Simulation summary

DFT-HSE06 run on free-standing 1T-PtSe2 monolayer with Ir at the Pt site (remark: a hybrid suits the metal reservoir poorly; a lower bound, as the guest's own compounds aren't counted; not checked against measurements) finished: E_f (q = 0, Pt-rich, μ_Ir = μ(fcc Ir)) = 0.91 eV, E_f (q = 0, Se-rich, μ_Ir = μ(fcc Ir)) = -0.64 eV
r²SCAN+rVV10 run on free-standing 1T-PtS2 monolayer with Co at the Pt site (remark: a lower bound, as the guest's own compounds aren't counted; not checked against measurements) finished: defect formation energy in the neutral charge state, Pt-rich limit, hcp Co reference = 0.73 eV, defect formation energy in the neutral charge state, S-rich limit, hcp Co reference = -0.37 eV